Simulation summary

Rb5InPb8 (R-3m), positive charge carriers (holes) by HSE06 + spin-orbit coupling => thermopower at 900 K for a doping level of 1e+18 cm⁻³ -14 μV/K
CsAlSiO4 (Pna2_1), positive charge carriers (holes) by HSE06 + spin-orbit coupling => thermopower at 900 K for a doping level of 1e+18 cm⁻³ 835 μV/K, thermopower at 900 K for a doping level of 1e+19 cm⁻³ 636 μV/K, thermopower at 900 K for a doping level of 1e+20 cm⁻³ 438 μV/K, thermopower at 900 K for a doping level of 1e+21 cm⁻³ 240 μV/K
CH4LiO3P (P2_1/c), n-type conduction by r²SCAN + spin-orbit coupling => thermopower at 900 K for a doping level of 1e+21 cm⁻³ -46 μV/K
Ta2NiSe7 (C2/m), n-type conduction by HSE06 + spin-orbit coupling => thermopower at 900 K for a doping level of 1e+18 cm⁻³ -1 μV/K, thermopower at 900 K for a doping level of 1e+19 cm⁻³ -2 μV/K
SrIn2N2 (P6_3/mmc), positive charge carriers (holes) by r²SCAN + spin-orbit coupling (remark: The undoped crystal's own electrons and holes change the coefficient by 10 μV/K or more up to 10¹⁹ per cm³ at 900 K, and the second set's often at heavier doping and lower temperature too. Those values hang on the gap, and on giving electrons and holes the same relaxation time. r2SCAN usually makes a gap too narrow. HSE06 gives these bands a gap of 1.12 eV) => thermopower at 900 K for a doping level of 1e+18 cm⁻³ 103 μV/K, thermopower at 900 K for a doping level of 1e+21 cm⁻³ 106 μV/K
Pt3Sb (I4/mmm), electrons by r²SCAN + spin-orbit coupling (remark: The undoped crystal's own electrons and holes change the coefficient by 10 μV/K or more up to 10²¹ per cm³ at 300 K, up to 10²¹ at 600 K and up to 10²¹ at 900 K, and the second set's often at heavier doping and lower temperature too. Those values hang on the overlap, and on giving electrons and holes the same relaxation time. HSE06 gives these bands no gap) => thermopower at 900 K for a doping level of 1e+20 cm⁻³ -7 μV/K
SiC (P6_3mc), n-type conduction by HSE06 + spin-orbit coupling => thermopower at 900 K for a doping level of 1e+18 cm⁻³ -640 μV/K, thermopower at 900 K for a doping level of 1e+19 cm⁻³ -442 μV/K, thermopower at 900 K for a doping level of 1e+20 cm⁻³ -250 μV/K, thermopower at 900 K for a doping level of 1e+21 cm⁻³ -89 μV/K
BaCuBi (P6_3/mmc), positive charge carriers (holes) by r²SCAN + spin-orbit coupling (remark: The undoped crystal's own electrons and holes change the coefficient by 10 μV/K or more up to 10²⁰ per cm³ at 300 K, up to 10²⁰ at 600 K and up to 10²⁰ at 900 K, and the second set's often at heavier doping and lower temperature too. Those values, of which some even have their sign reversed, hang on the overlap, and on giving electrons and holes the same relaxation time. r2SCAN can close a real gap) => thermopower at 900 K for a doping level of 1e+19 cm⁻³ -17 μV/K, thermopower at 900 K for a doping level of 1e+20 cm⁻³ 12 μV/K